Crystal & Symmetry & Case & Functional & Remark & Surface energy [J/m2] & experiment \\
\hline
ordered AlP₀.₇₅As₀.₂₅(112̄0) & R3m, No. 160 & t_film = 5.9 Å & SevenNet-l3i5 (machine-learned potential) & - & 0.88 & - \\
LaSb2 & Cmce & (110) surface, 4.5 Å film & PET-OMAD-S (machine-learned potential) & - & 0.51 & - \\
rock-salt lithium chloride(110) & - & t_film = 3.6 Å & PBE+D3(BJ) & - & 0.42 & - \\
Ag₂AlGaAs₂I₂(100) & C2, No. 5 & t_film = 6.1 Å & PBEsol+D3 & doubtful: it includes the strain energy of another functional's geometry & 0.50 & - \\
Cu & Fm-3m & (111) surface, 12.6 Å film & PBE & - & 1.27 & Cu (Fm-3m): mean surface energy 1.78 J/m² \\
SnS2 & Fd-3m & (001) surface, 10.3 Å film & PBE & doubtful: it includes the strain energy of another functional's geometry & 0.28 & - \\
Ta6Mo & C2/m & (001) surface, 7.2 Å film & r2SCAN & doubtful: it includes the strain energy of another functional's geometry & 3.00 & - \\
iridium ditelluride (IrTe₂) & C2/m, No. 12 & (001) surface, t_film = 8.8 Å & PBEsol & - & 0.94 & - \\
MoPt & Pmma & (001) surface, 14.7 Å film & MACE-MPA-0 (machine-learned potential) & - & 2.23 & - \\
zinc-blende indium antimonide(110) & - & t_film = 7.0 Å & LDA & doubtful: it includes the strain energy of another functional's geometry & 0.54 & - \\
Hg3S2Te & P3m1 & (11-20) surface, 4.3 Å film & PET-OMAD-S+D3(BJ) (machine-learned potential) & - & 0.33 & - \\
ferroelectric orthorhombic zirconia(100) & - & t_film = 10.6 Å & BLYP & doubtful: it includes the strain energy of another functional's geometry & 0.81 & ZrO2 (monoclinic, P21/c): mean surface energy 3.4 J/m² (surface enthalpy, anhydrous surface, averaged over facets, calorimetry on nanoparticles) \\